Within r2SCAN+U, BaFeO2 [P42/mmc] is found to have a maximum atomic magnetic moment μ$_{max}$ of 3.36 Bohr magnetons, a volume magnetization μ$_{0M}$ of 0.00 T and a lowest energy among non-FM spin configurations, referenced to FM of -121.1 meV per magnetic atom. Within r2SCANh, Mg6NiFeO8 [I4/mmm] is found to have a maximum atomic magnetic moment μ$_{max}$ of 3.35 Bohr magnetons, a volume magnetization μ$_{0M}$ of 0.16 T and a lowest energy among non-FM spin configurations, referenced to FM of -131 meV per magnetic atom. YCoGe [P4/nmm] was studied in r²SCAN, where its maximum atomic magnetic moment μ$_{max}$ equals 1.40 Bohr magnetons, its volume magnetization μ$_{0M}$ equals 0.00 T, its modulus of the electron spin polarization P(E$_F$) equals 0.00 % and its lowest energy among non-FM spin configurations, referenced to FM equals -39 meV per magnetic atom. Within r²SCAN, Y3TcO7 [C2221] is found to have a maximum atomic magnetic moment μ$_{max}$ of 1.03 Bohr magnetons, a volume magnetization μ$_{0M}$ of 0.00 T and a lowest energy among non-FM spin configurations, referenced to FM of -27 meV per magnetic atom.